First-principles data

DFT-HSE06 run on ZrAsS (Immm) finished: calculated band gap = 0.00 eV